carbon (#227), Mg at a substitutional site complexed with O at a substitutional site (Mg_C–O_C), charge -1, spin 1/2, about Cs symmetry, nucleus: Mg with 1 O at 1.75 Å and 10 C at 1.84 to 2.56 Å, part of the defect, 2.55 Å from the atom with the most spin | r2SCAN on HSE06 geometries | quadrupole coupling eQVzz/h of ²⁵Mg 15.3 MHz | net spin on the atom (in its Voronoi cell) 0.007 electrons
MgO (Fm-3m), Au on Mg's site, charge +2, spin 1/2, about D4h symmetry, nucleus: Mg with 6 O at 2.04 to 2.11 Å, 4.29 Å from the atom with the most spin, mean of 2 alike | HSE | quadrupole coupling eQVzz/h of ²⁵Mg -0.76 MHz | net spin on the atom (in its Voronoi cell) 0.011 electrons | net s spin on the atom (in its PAW sphere) 0.001 electrons | net p spin on the atom (in its PAW sphere) 0.003 electrons | net d spin on the atom (in its PAW sphere) 0.002 electrons
h-BN (P63/mmc), C on B's site next to Mg on B's site, at the measured lattice, charge +1, spin 1/2, about C1 symmetry, nucleus: Mg with 4 N at 1.94 to 2.14 Å, part of the defect, 1.97 Å from the atom with the most spin | HSE | quadrupole coupling eQVzz/h of ²⁵Mg -8.82 MHz | field-gradient asymmetry η 0.77 | net spin on the atom (in its Voronoi cell) 0.001 electrons | net s spin on the atom (in its PAW sphere) -0.004 electrons | net d spin on the atom (in its PAW sphere) 0.004 electrons
monoclinic HfO2 (P21/c), Mg on Hf's site next to S on O's site, charge -1, spin 1/2, on the O site with 3 Hf at a mean 2.08 Å, about C1 symmetry, nucleus: Mg with 4 O at 1.95 to 2.21 Å and 1 S at 2.36 Å, part of the defect, 2.36 Å from the atom with the most spin | PBEsol on HSE06 geometries (remark: this charge is never the stable one) | quadrupole coupling eQVzz/h of ²⁵Mg -7.52 MHz | net spin on the atom (in its Voronoi cell) 0.010 electrons
wurtzite aluminum nitride (#186), Li dopant on an Al site complexed with a Mg dopant on an Al site (Li_Al–Mg_Al), charge 0, spin 3/2, about Cs symmetry, nucleus: Mg with 4 N at 2.00 to 2.08 Å, part of the defect, 2.08 Å from the atom with the most spin | DD-PBE0 on HSE06 geometries | quadrupole coupling eQVzz/h of ²⁵Mg 11.5 MHz | net spin on the atom (in its Voronoi cell) 0.015 electrons